Computed values

[N12] AuBiS2 (R-3m) (remark: without LO-TO splitting): top optical phonon = 385 cm-1